| Crystal | Space group | System | Functional | Result | observed |
|---|---|---|---|---|---|
| monoclinic Ni<sub>2</sub>V<sub>4</sub>O<sub>9</sub> | Cc | - | HSE06 hybrid DFT | maximum local magnetic moment 1.67 μB; volume magnetization μ<sub>0M</sub> 0.16 T; ferromagnetic stabilization energy relative to the lowest competing magnetic order -20 meV per magnetic atom | - |
| rhombohedral Sr<sub>2</sub>IrCu | R3m | - | Ziman's formula (on r2SCAN's electron-phonon coupling, with PBEsol's spin-orbit correction) | (1/ρ)(dρ/dT) of the phonon-limited resistivity at 300 K in r2SCAN with any SOC correction 0.349 % per K | - |
| rhombohedral Ba<sub>3</sub>Mn<sub>2</sub>O<sub>8</sub> (barium hypomanganate) | R-3m | - | r2SCAN meta-GGA | ρ 5.34 g/cm^3; signed distance to the hull of all other phases (positive above) -62 meV atom⁻¹; crystal binding energy relative to isolated atoms 5.28 eV atom⁻¹ | density = 5.25 g/cm³ |
| monoclinic Y<sub>8</sub>As<sub>3</sub>S<sub>4</sub> | C2/m | - | isotropic Eliashberg theory in r2SCAN | isotropic Migdal–Eliashberg critical temperature 0.0 K | - |
| Rb-microcline (RbAlSi<sub>3</sub>O<sub>8</sub>) | - | - | r2SCAN meta-GGA | G-modulus 31 GPa; E-modulus 79 GPa | - |
| ZnGaAsS | R3m | - | HSE06+D3 | mean atomic volume 20.7 Å³ per atom | - |
| SmRhSn | P-62m | (10-10) surface | r2SCAN meta-GGA | E<sub>vac</sub> − E<sub>F</sub> 3.28 eV | - |
| tetragonal MnGa<sub>2</sub> | P4/mmm | - | r2SCAN meta-GGA | incompressibility 84 GPa | - |
| cubic VCo(111) surface | Pm-3m | - | r2SCAN meta-GGA | specific surface energy 2.97 J m⁻² | - |
| ZrSnO4 | P2/c | - | HSEsol | theoretical direct gap E<sub>g</sub>^dir 5.53 eV; ρ 6.38 g/cm^3; signed distance to the hull of all other phases (positive above) 46 meV atom⁻¹ | - |
| tetragonal Re<sub>3</sub>Ni<sub>4</sub>(103) surface | I4/mmm | nonmagnetic calculation | r2SCAN meta-GGA | E<sub>vac</sub> − E<sub>F</sub> 4.88 eV | - |
| HfTa2C3 | Immm | - | the Boltzmann equation for a metal (on r2SCAN's electron-phonon coupling, with PBEsol's spin-orbit correction) | electron mean free path λ at 300 K (r2SCAN, with any SOC correction) 5.2 nm; phonon-limited electrical resistivity at 300 K 18.95 μΩ-cm; r2SCAN resistivity of a square wire of width 8 nm at 300 K, including any spin-orbit correction 24.2 μΩ-cm; r2SCAN Drude scattering time τ of electrons at 300 K, including any SOC correction 5.6 fs; ratio of worst-direction to best-direction resistivity in r2SCAN, after any SOC correction 1.16; phonon-limited resistivity at 300 K along the most conductive direction (r2SCAN, with any spin-orbit correction) 17.74 μΩ-cm | - |